{"formula": "AlY2LaN", "sg": "#123", "xc": "DFT-PBEsol", "bulk modulus [GPa]": 85}
{"formula": "Sn5C2Ge3", "sg": "#8", "xc": "DFT-PBEsol", "lowest Γ-point phonon frequency excluding acoustic modes (imaginary reported as negative) [1/cm]": 47.35}
{"formula": "HgCdC4N4S4", "sg": "#82", "xc": "DFT (r2SCAN)", "remark": "doubtful: two programs disagree under PBEsol", "length of lattice vector c [Å]": 4.240, "measured": "c = 4.218 Å (tetragonal)"}
{"formula": "Sr2Ge", "sg": "#225", "case": "uniaxial strain ε = -1% along [111]", "xc": "DFT (r2SCAN)", "unit-cell edge length a [Å]": 7.638, "crystal density [g/cc]": 3.696, "mean distance to the closest neighbouring atom [Å]": 3.284, "minimum first-shell distance around Ge [Å]": 3.284, "first-shell Ge bond distance (max.) [Å]": 3.315, "average strain perpendicular to the loading direction [%]": 0.289}